Computed values

- TaNbN (P3m1), neutral H interstitial, 27-atom cell: LDA density of states within about 0.4 eV of the Fermi energy 0.420 states/eV per atom
- GeBi2Te4 (No. 166): rVV10 lattice parameter a 4.434 Å, c lattice constant 41.85 Å, mass density 7.000 g/cm^3, average nearest-neighbour interatomic distance 3.092 Å, average interlayer distance d 13.95 Å [experimental value: a = 4.324, c = 41.38 Å (hexagonal), density 7.54 g/cm³ (hexagonal)]
- In2ScAlO6 (Cm): PW91 (remark: doubtful: the cell and its end members may not have kept one structure) excess enthalpy over a mechanical mixture of C2/m InScO3 and C2/m InAlO3 29.83 meV atom⁻¹
- Pd2Ag3LiH4 (No. 38): r2SCAN formation energy -0.1 eV atom⁻¹
- Ge4SSeTe2 (Pm), sheet, 2 layers: LDA (remark: doubtful) IP 4.6 eV
- Sn2Cu12SiGe (No. 42): AM05 formation energy 0.0 eV atom⁻¹
- Cd2SeS (No. 31), (100) face, 4.3 Å thick: PBE electron affinity (EA) 3.9 eV
- LaLi3CSe (No. 156): AM05 hole effective mass (harmonic mean over directions) 1.123 m_0
- Al9NbTa2 (No. 12), (100) face, 20.4 Å thick: LDA work function 4.5 eV
- ZnMgTe2 (No. 160), (11-20) face, 6.6 Å thick: HSE06@PBE calculated energy gap 2.6 eV
- wurtzite AlSb (No. 186), (10-10) face, 15.2 Å thick: HSE06@PBE calculated Eg (direct) 1.692 eV [experimental value: bulk AlSb (F-43m): smallest direct gap 2.22 eV (300 K)]
- W2CrMoO12 (Pmm2): RPBE (remark: doubtful: it includes the strain energy of another functional's geometry) formation energy -1.8 eV atom⁻¹